| formula | symmetry | system | functional | formation energy from the elements [eV atom⁻¹] | expt. |
|---|---|---|---|---|---|
| CaBe4CN2 | P-3m1 | - | r2SCAN meta-GGA | -0.67 | - |
| tungsten pentoxide | Cmcm, No. 63 | - | r2SCAN+U | -1.89 | W2O5 (phase not stated): formation enthalpy -337.9 kcal/mol (298 K) |
| CrTiO4 | Cc | - | r2SCAN+U | -2.65 | - |
| InCuBi$_{2}$O$_{6}$ | P2$_{1}$/c, No. 14 | - | r2SCAN+rVV10 | -1.25 | - |
| Cr$_{3}$KSi$_{2}$O$_{9}$ | P6$_{3}$/mmc, No. 194 | - | r2SCAN meta-GGA | -2.64 | - |
| BaMn2SbP | I4mm | - | r2SCANh | -0.93 | - |
| Fe$_{4}$NaSb$_{12}$ | P4/mmm, No. 123 | - | r2SCAN meta-GGA | 0.14 | - |
| TiNiTe$_{4}$ | P4/nbm, No. 125 | - | r2SCAN+rVV10 | -0.27 | - |
| Sc$_{2}$FeMnO$_{6}$ | Cm, No. 8 | - | r2SCAN+U | -2.91 | - |
| Ag$_{2}$PdMo | P4/nmm, No. 129 | - | r2SCAN meta-GGA | 0.15 | - |
| magnesium oxide | P4/mmm, No. 123 | no spin | r2SCAN+rVV10 | -2.49 | MgO (Fm-3m): formation enthalpy -601.6 kJ/mol (298 K, microcrystal) |
| Fe2Al2Si3 | Cmcm | - | r2SCAN meta-GGA | -0.11 | - |